* Cr2Ga (I4/mmm): r2SCAN meta-GGA share of the equilibrium shape on {001} 10.7 %
* Y5AgTe4 (I4/m): r²SCAN+rVV10 shear modulus 34 GPa, Young's modulus 86 GPa
* NbNi15Si24 (P3m1), dilute Nb solute: r2SCAN meta-GGA (remark: with the Nb on Si) heat of solution of the dopant 0.47 eV, heat of solution of the dopant at saturation 1.89 eV, change of volume by one atom of the dopant 6.2 Å³, binding energy of the dopant with a vacancy 0.11 eV
* CdPdO2 (Pmna): r2SCAN meta-GGA shear modulus 22 GPa, Young's modulus 63 GPa